DFT-r2SCAN run on Al₅N₃As₂ (C2) finished: average electron effective mass = 0.30 m0
DFT-r2SCAN run on lithium lutetium sulfide LiLuS₂ (R3̄m), -4.5% biaxial strain in the (0001) plane finished: average electron effective mass = 0.41 m0
SCAN run on PbTiAs₂O₈ (C2/m) finished: average electron effective mass = 1.26 m0
DFT (LDA) run on tin magnesium oxide Sn₂MgO₃ (Pmn2₁) finished: average electron effective mass = 0.42 m0
GLLB-SC run on HgZn₅STe₃Se₂ (Pm) finished: average electron effective mass = 0.09 m0
TPSS run on magnesium germanium nitride (MgGeN₂) (Cm) finished: average electron effective mass = 0.21 m0
vdW-DF run on RuO4 (C2/c), -3% biaxial strain in the (100) plane finished: average electron effective mass = 2.36 m0
HLE17 run on indium(III) iodide (InI₃), 2D sheet (remark: doubtful) finished: average electron effective mass = 2.25 m0
DFT-PBEsol run on strontium vanadium oxide SrV₃O₈ (P2₁/m) (remark: doubtful: the gap is so narrow that the bands may be inverted) finished: average electron effective mass = 1.94 m0
DFT-r2SCAN run on calcium bismuth oxide CaBi₂O₆ (P3̄1m), -1% biaxial strain in the (10-10) plane finished: average electron effective mass = 0.36 m0
DFT-HSE06 run on LiICl2 (P63/mmc) finished: average electron effective mass = 0.53 m0
HSE06+D3 run on zirconium trisulfide (ZrS₃) (P2₁/m) finished: average electron effective mass = 0.71 m0
DFT-r2SCAN run on magnesium tin zinc oxide Mg₂SnZnO₄ (P2/m) (remark: doubtful) finished: average electron effective mass = 0.48 m0
r2SCAN+D3(BJ) run on C₈H₆N₂O₂S₄ (P1̄) finished: average electron effective mass = 1.00 m0
r2SCAN+rVV10 run on CsNaTa2O6 (Amm2) finished: average electron effective mass = 0.51 m0
MS0 run on CsRbBr₂Cl₄ (R3̄m) finished: average electron effective mass = 1.28 m0
SOGGA run on Pb₂ZrO₂Se₂ (I4/mmm), +2% uniaxial strain along [110] finished: average electron effective mass = 0.24 m0
DFT-PBEsol run on barium copper cadmium sulfide Ba₂Cu₂Cd₂S₅ (C2/m) finished: average electron effective mass = 0.24 m0
r2SCAN+D3(BJ) run on Ga5Al3Te3Se5 (P3m1) finished: average electron effective mass = 0.51 m0
DFT-PBEsol run on In3Ga2P2As3 (Imm2), -3.6% biaxial strain in the (010) plane, other dimensions held finished: average electron effective mass = 0.05 m0
SCAN run on wolframite nickel tungstate finished: average electron effective mass = 1.02 m0
DFT-PBEsol run on K₂GeBr₆ (I4/m) finished: average electron effective mass = 0.45 m0
DFT-PBEsol run on YScCu₂O₂Se₂ (P4mm) finished: average electron effective mass = 2.11 m0
DFT-r2SCAN run on Rb₂Na₂Pb₄SbAs₃ (Cm), +2% biaxial strain in the (001) plane, other dimensions held finished: average electron effective mass = 0.23 m0
HSE06+D3(BJ) run on C₄H₅N₃Te (P1̄) (remark: doubtful) finished: average electron effective mass = 1.85 m0
r2SCAN+D3(BJ) run on La₂CF₂ (R3̄m) (remark: doubtful: two programs disagree under rev-vdW-DF2) finished: average electron effective mass = 0.57 m0
r2SCAN+D3(BJ) run on Hf₄SnS₅Se₅ (P3m1) finished: average electron effective mass = 0.52 m0
DFT-r2SCAN run on SrSiV₂O₈ (P3̄m1) (remark: doubtful: the cell's symmetry or starting geometry may have kept it from a lower structure) finished: average electron effective mass = 3.66 m0
DFT-r2SCAN run on ferroelectric lithium tantalate (R3c), -1% uniaxial strain along [1-100] finished: average electron effective mass = 1.08 m0
DFT-r2SCAN run on magnesium tin oxide Mg₆SnO₈ (Fm3̄m), -0.75% biaxial strain in the (001) plane finished: average electron effective mass = 0.36 m0
optB88-vdW run on C₂N₄O₄S₃ (C2/c), at 1.5 GPa finished: average electron effective mass = 3.11 m0
DFT-r2SCAN run on ZnInSiN3 (Cc) finished: average electron effective mass = 0.25 m0